DFT results

As2Te3 (arsenic tritelluride), free-standing 2D crystal, isotropic in-plane strain of -0.8% | CHGNet 0.3.0 (machine-learned potential) (remark: without LO-TO splitting) | ω_max(Γ): 188 cm⁻¹
AlGa2N3 (Cmc21), +1.2% uniaxial strain along [010] | DFT-PBEsol (remark: without LO-TO splitting) | ω_max(Γ): 698 cm⁻¹
cubic PbTlBr3 (Pm-3m) | revPBE+D3(BJ) (remark: without LO-TO splitting) | ω_max(Γ): 114 cm⁻¹
tetragonal SnZnO2 (P4mm) | MACE-MPA-0+D3(BJ) (machine-learned potential) (remark: without LO-TO splitting) | ω_max(Γ): 532 cm⁻¹
cubic HfFeLa2S6 (Fm-3m) | DFT-PBEsol (remark: without LO-TO splitting) | ω_max(Γ): 497 cm⁻¹
cubic Al3GaN4 (P-43m), strained +5.4% in shear between [001] and [110] | DFT-PBEsol (remark: without LO-TO splitting) | ω_max(Γ): 716 cm⁻¹
orthorhombic Ni2PtFe (Pmm2) | SevenNet-l3i5 (machine-learned potential) (remark: without LO-TO splitting) | ω_max(Γ): 279 cm⁻¹
hexagonal Cd2Li (P6/mmm) | PBE+D3(BJ) (remark: without LO-TO splitting) | ω_max(Γ): 218 cm⁻¹